Simulation summary

Compound	Functional	Result
PtH<sub>3</sub>F<sub>3</sub> + SiH<sub>4</sub> → PtH<sub>4</sub>F<sub>2</sub> + SiH<sub>3</sub>F (gas-phase ligand exchange)	ωB97X-D3(BJ)	Si-F distance (new bond in the second product) 1.61 Å; Si-F Mayer bond order (new bond in the second product) 1.06; Hirshfeld charge on the Si in the second product 0.43 e
protonolysis reaction SiF(OCH<sub>3</sub>)<sub>3</sub>(g) + HF(g) → SiF<sub>2</sub>(OCH<sub>3</sub>)<sub>2</sub>(g) + CH<sub>3</sub>OH(g)	ωB97X-D3(BJ)	Si-F distance (new bond in the first product) 1.58 Å; Si-F Mayer bond order (new bond in the first product) 1.16; Hirshfeld charge on the Si in the first product 0.60 e; H-O distance (new bond in the second product) 0.96 Å; H-O Mayer bond order (new bond in the second product) 0.98